Simulation summary

compound  system  theory  remark  result
wurtzite Al<sub>0.75</sub>Sc<sub>0.25</sub>N(0001) thin-film capacitor with its top and bottom Ni(111) electrodes shorted together  8 cation planes thick, ordered alloy with zigzag chains of the rarer cation, fcc Ni strained to fit the film, abrupt single-domain model, at the interface that the polarization points away from  r2SCAN+rVV10  not checked against measurements  areal density of contacts from the film's N to the electrode's Ni 19.5 per nm²; shortest length of contacts from the film's N to the electrode's Ni 2.01 Å; mean length of contacts from the film's N to the electrode's Ni 2.09 Å; areal density of contacts from the film's Al to the electrode's Ni 16.7 per nm²; shortest length of contacts from the film's Al to the electrode's Ni 2.54 Å; mean length of contacts from the film's Al to the electrode's Ni 2.71 Å
clean hexagonal La<sub>2</sub>O<sub>3</sub>(0001) surface  top La atom (originally bonded to 6 O) carrying 2 OCH3 (the surface has 2 H on its O atoms), 1.20 nm^2 surface supercell  r2SCAN+rVV10  -  Bader charge of the La atom 2.13 e; total Bader charge of the ligands -1.50 e; outward displacement of the La atom 0.19 Å; length of the La atom's shortest bond to the surface 2.35 Å; number of the La atom's remaining bonds to the surface 6